First-principles data

* MgCdTe$_2$ (110) surface [No. 26], 4.0 Å film: BLYP+D3(BJ) electron affinity 2.8 eV
* Tl2Te3 [C2/c], (010) surface, 12.9 Å film: SG4 electron affinity 3.8 eV
* MgCd2Zn2S5 [Imm2], (010) surface, 7.9 Å film: PBEsol electron affinity 4.0 eV
* LiFeSi$_2$O$_6$ (110) surface [No. 15], 12.6 Å film: HLE16 (remark: not the ground state) electron affinity 7.6 eV
* MgCdS2 [Pna21], (100) surface, 10.6 Å film: LDA electron affinity 4.3 eV
* CaMg$_5$As$_4$ (11$\bar{2}$0) surface [No. 164], 6.4 Å film: SG4 electron affinity 3.8 eV
* ScBiS$_3$ (100) surface [No. 11], 18.3 Å film: PBEsol electron affinity 5.9 eV
* Sr$_2$Zn$_2$GeSn (11$\bar{2}$0) surface [No. 187], 8.9 Å film: MS-PBEl electron affinity 3.0 eV
* 16H polytype of CdI$_2$ [No. 186], 2D slab, 2 layers: rev-vdW-DF2 electron affinity 4.2 eV
* Cd$_6$SSe$_5$ (10$\bar{1}$0) surface [No. 157], 6.4 Å film: PBEsol electron affinity 4.1 eV
* Cs2ScAgF6 [Fm-3m], (110) surface, 12.6 Å film: GAM electron affinity 3.1 eV
* MgHfO$_3$ (10$\bar{1}$1) surface [No. 148], 4.4 Å film: r2SCAN electron affinity 1.2 eV
* TiSnS$_4$ (110) surface [No. 74], 10.0 Å film: r2SCAN electron affinity 5.3 eV
* Sr$_2$Sb$_2$Te, thin (101)-oriented layer, about 12 Å thick (on the ordered crystal's own axes), with Bi for the outermost Sb: LDA electron affinity 2.8 eV
* Zn$_3$S$_2$Se (110) surface [No. 36], 3.8 Å film: HSE06 electron affinity 2.8 eV
* Ge$_2$STe [No. 26], 2D slab, 1 layer: HISS electron affinity 3.2 eV
* YbAuSb (10$\bar{1}$0) surface [No. 186], 8.1 Å film: HSE06 (remark: doubtful) electron affinity 4.0 eV
* NbSe2Cl2 [P-1], sheet, 1 layer: r²SCAN+D3(BJ) electron affinity 4.1 eV
* SrZnOTe (11$\bar{2}$0) surface [No. 186], 6.2 Å film: N12 electron affinity 2.2 eV
* Ga$_2$SiSe (110) surface [No. 122], 8.0 Å film: optPBE-vdW electron affinity 4.2 eV
* perovskite LuGaO$_3$ (100) surface, 11.0 Å film: LDA electron affinity 4.1 eV
* zircon-type TmVO$_4$ (110) surface, 7.5 Å film: r2SCAN (remark: doubtful: the cell isn't fully relaxed) electron affinity 6.2 eV
* K$_2$CdGeSe$_4$ (001) surface [No. 121], 16.9 Å film: optPBE-vdW electron affinity 5.4 eV
* Rb$_2$Se$_5$ (010) surface [No. 12], 12.7 Å film: WC electron affinity 3.7 eV
* Hg$_2$Zn$_3$Se$_4$Te (010) surface [No. 160], 6.3 Å film: MS-B86bl electron affinity 4.0 eV
* Pt$_3$SeS$_5$ [No. 8], 2D slab, 2 layers: r²SCAN+rVV10 (remark: doubtful) electron affinity 4.5 eV
* SnGe$_2$Se$_2$Te (100) surface [No. 36], 8.7 Å film: vdW-DF2 electron affinity 4.1 eV
* Li$_2$SnO$_3$ (100) surface [No. 36], 15.1 Å film: optB88-vdW electron affinity 4.0 eV
* LaOAt [No. 129], 2D slab, 2 layers: r²SCAN+D3(BJ) electron affinity 2.7 eV
* Cu$_2$CdSiS$_3$Se (010) surface [No. 8], 7.7 Å film: r2SCAN electron affinity 4.0 eV
* Cd$_2$OSe (110) surface [No. 36], 10.8 Å film: PBEsol (remark: doubtful: the cells may differ in a second way, such as a distortion that only some of them made, so their differences needn't come from the stated change) electron affinity 4.9 eV
* InSbTe$_4$ (010) surface [No. 12], 4.3 Å film: r2SCAN electron affinity 4.1 eV